DFT results

When the initial uptake of MoO2Cl2 after the inhibitor butanethiol (100 Pa; a layer with a one-molecule gap in each cell wherever it stays) on Si(110), with one H on each top Si atom versus amorphous HfO2 with 6.7 OH per nm² (precursor at 10 Pa) is calculated with transition-state theory on r²SCAN+rVV10 (no better than guessing on published processes) (remark: this method missed its lab check on sticking probabilities; first steps on ideal surfaces, not a film's selectivity; one patch of a glass that a learned potential made; this approach missed its lab check on selectivity; uptake on H-terminated Si(110) is rough), the log10 of the uptake rate on H-terminated Si(110) over that on HfO2 (250 °C) is -10.5.